Calculated properties

crystal & case & functional & remark & result \\
\hline
near-interface hydrogen interstitial in a-SiO$_2$/ML-MoS$_2$ & 0.4 Å inside 1L MoS$_2$ from interface #2, 1 O neighbours at charge +1, 1 S neighbours at charge -1 & HSE06+D3(BJ) & one site in one model; its depth differs with its charge; this method missed its lab check; includes rebonding & vertical level above valence band of monolayer MoS2 (charge 0 to +1) 0.66 eV; relaxation energy after the vertical transition (charge 0 to +1) 0.90 eV; mass-weighted displacement ΔQ between the charge states (+1/0) 8.0 amu^½ Å \\
interstitial O near the interface of amorphous HfO2 on monolayer MoS2 & 0.1 Å into the monolayer MoS2 from interface 2, bonded to 3 Hf at charge +2, bonded to 3 Hf at charge -2 & HSE06+D3(BJ) & one site in one model; a metastable level; includes a wider rearrangement of the stack; the defect moves or rebonds away from this site; this method missed its lab check & vertical level above valence band of monolayer MoS2 (charge +1 to 0) 1.75 eV; relaxation energy after the vertical transition (charge +1 to 0) 1.65 eV; mass-weighted displacement ΔQ between the charge states (+1/0) 3.8 amu^½ Å \\